Simulation summary

We ran HSE06 on Cd₄Te₃S (010) [Pmn2₁] (outermost layer Cd, subsurface Te, from the bulk band edges) and found that its ionization energy is 5.91 eV.
When CoSi₃P₃ (100) [P2₁] (outermost layer a half-occupied layer of Si, subsurface 2 P, Si and Si, from the bulk band edges) is calculated with HSE06, the ionization energy is 5.72 eV.
We ran r²SCAN on Sr₂Sn (100) [Pnma] (outermost layer Sr, subsurface Sr and 2 Sn, from the bulk band edges) and found that its ionization energy is 2.29 eV.
When the (11-20) surface of NiGa2SnO6 [R3] (ending in O over O, O and NiGa2Sn, from the bulk band edges) is calculated with HSE06, the ionization energy is 8.45 eV.